Calculated properties

r2SCAN+rVV10 with HSE06 band edges gives a film of TaO$_2$(100) (P4$_2$/mnm) on Al$_4$C$_3$(0001) (R$\bar{3}$m) (remark: this method failed a lab check: a barrier's change between two metals on one substrate) an n-type barrier height of 0.318 eV and a p-type barrier height of 1.82 eV.

r2SCAN+rVV10 with HSE06 band edges gives the Ni(001)/rock salt-type LiF(001) interface an n-type barrier height of 6.11 eV.

r2SCAN with HSE06 band edges predicts that V/InP(001) (remark: this method failed a lab check: a barrier's change between two contacts on one III–V crystal; this method failed a lab check: a barrier's change between two nitrides or other such compounds on Si or Ge) has an n-type barrier height of 0.471 eV and a p-type barrier height of 0.865 eV.

r2SCAN+rVV10 with HSE06 band edges gives a film of NbAu$_2$(11$\bar{2}$0) (P6/mmm) on SrMg$_2$As$_2$(10$\bar{1}$1) (P$\bar{3}$m1) (remark: this method failed a lab check: a barrier's change between two metals on one substrate) an n-type barrier height of 0.688 eV and a p-type barrier height of 1.17 eV.

r2SCAN+rVV10 with HSE06 band edges predicts that a film of Ag(100) (Fm$\bar{3}$m) on Ca$_3$WO$_6$(001) (P2$_1$/c) (remark: this method failed a lab check: a barrier's change between two metals on one substrate) has an n-type barrier height of 1.25 eV and a p-type barrier height of 3.37 eV.

r2SCAN+rVV10 with HSE06 band edges gives Pm-3m YbIn(100) on Pnma Sr3GeO(010) (remark: this method failed a lab check: a barrier's change between two metals on one substrate) an n-type barrier height of 0.736 eV and a p-type barrier height of -0.0781 eV.

r2SCAN+rVV10 with HSE06 band edges gives a film of AuSn(10$\bar{1}$1) (P6$_3$/mmc) on HfO$_2$(101) (P4$_2$/nmc) (remark: this method failed a lab check: a barrier's change between two metals on one substrate) an n-type barrier height of 2.32 eV and a p-type barrier height of 3.99 eV.

r2SCAN+rVV10 with HSE06 band edges predicts that a film of Pd(110) (Fm$\bar{3}$m) on BeS(110) (F$\bar{4}$3m) (remark: this method failed a lab check: a barrier's change between two metals on one substrate) has an n-type barrier height of 1.89 eV and a p-type barrier height of 2.19 eV.

r2SCAN+rVV10 with HSE06 band edges predicts that Pm-3m FeNi3(100) on Fd-3m MgSc2S4(100) (remark: this method failed a lab check: a barrier's change between two metals on one substrate) has an n-type barrier height of 0.261 eV and a p-type barrier height of 2.35 eV.

r2SCAN+rVV10 with HSE06 band edges gives the Ta(110)/Sr-terminated orthorhombic perovskite-type SrZrO$_3$(010) interface an n-type barrier height of 0.770 eV.

r2SCAN+rVV10 with HSE06 band edges predicts that I4/mmm NbGa3(001) on P-421m BaTe3(001) (remark: this method failed a lab check: a barrier's change between two metals on one substrate) has an n-type barrier height of 0.307 eV and a p-type barrier height of 1.08 eV.

r2SCAN+rVV10 with HSE06 band edges predicts that R-3 Pd20Te7(10-11) on Pmn21 Cu2ZnSiS4(110) (remark: this method failed a lab check: a barrier's change between two metals on one substrate) has an n-type barrier height of 1.87 eV and a p-type barrier height of 0.834 eV.

When La on Si is measured, the Schottky barrier for electrons is 0.4 eV (n-type) and the Schottky barrier for holes is 0.7 eV (p-type). r2SCAN with HSE06 band edges gives La/Si(111) an n-type barrier height of 0.128 eV and a p-type barrier height of 0.991 eV.

r2SCAN+rVV10 with HSE06 band edges predicts that a film of TiN(100) (Fm$\bar{3}$m) on Ag$_2$BaGeS$_4$(001) (I$\bar{4}$2m) (remark: this method failed a lab check: a barrier's change between two metals on one substrate) has an n-type barrier height of 0.0282 eV and a p-type barrier height of 1.60 eV.

r2SCAN with HSE06 band edges gives Cu on InGaAs2(110) (remark: this method failed a lab check: a barrier's change between two contacts on one III–V crystal; this method failed a lab check: a barrier's change between two nitrides or other such compounds on Si or Ge) an n-type barrier height of 0.0106 eV and a p-type barrier height of 0.508 eV.

r2SCAN+rVV10 with HSE06 band edges predicts that Fm-3m NbN(100) on I4/mmm Pr2O2Te(101) (remark: this method failed a lab check: a barrier's change between two metals on one substrate; 4f levels left out) has an n-type barrier height of 0.772 eV and a p-type barrier height of 1.47 eV.

r2SCAN+rVV10 with HSE06 band edges gives a film of YMg(100) (Pm$\bar{3}$m) on Ba$_2$Bi$_2$O$_5$(100) (P2$_1$/c) (remark: this method failed a lab check: a barrier's change between two metals on one substrate) an n-type barrier height of 0.523 eV and a p-type barrier height of 2.21 eV.

r2SCAN+rVV10 with HSE06 band edges predicts that a film of Nb$_3$Pt(100) (Pm$\bar{3}$n) on KF(100) (Fm$\bar{3}$m) (remark: this method failed a lab check: a barrier's change between two metals on one substrate) has an n-type barrier height of 1.90 eV and a p-type barrier height of 6.50 eV.

r2SCAN+rVV10 with HSE06 band edges predicts that a film of TaO$_2$(100) (P4$_2$/mnm) on CaZnF$_4$(112) (I4$_1$/a) (remark: this method failed a lab check: a barrier's change between two metals on one substrate) has an n-type barrier height of 1.24 eV and a p-type barrier height of 6.59 eV.

r2SCAN+rVV10 with HSE06 band edges predicts that Pnma Co2Si(001) on I4/mmm Cs2HgO2(110) (remark: this method failed a lab check: a barrier's change between two metals on one substrate) has an n-type barrier height of 0.594 eV and a p-type barrier height of 2.81 eV.

r2SCAN+rVV10 with HSE06 band edges gives a film of TaRu(111) (P4/mmm) on KF(100) (Fm$\bar{3}$m) (remark: this method failed a lab check: a barrier's change between two metals on one substrate) an n-type barrier height of 0.472 eV and a p-type barrier height of 7.93 eV.

r2SCAN+rVV10 with HSE06 band edges predicts that RuAl(110) on AlF3(10−10) (rhombohedral trifluoride structure) has an n-type barrier height of 4.03 eV.

r2SCAN+rVV10 with HSE06 band edges gives a film of Ti$_2$AlC(0001) (P6$_3$/mmc) on SrZrO$_3$(110) (Pm$\bar{3}$m) (remark: this method failed a lab check: a barrier's change between two metals on one substrate) an n-type barrier height of 0.197 eV and a p-type barrier height of 4.65 eV.

r2SCAN+rVV10 with HSE06 band edges gives a Fm-3m Pd (111)/Fm-3m K2PtCl6 (110) Schottky contact, lattice match 3 (remark: this method failed a lab check: a barrier's change between two metals on one substrate) an n-type barrier height of 0.323 eV and a p-type barrier height of 2.60 eV.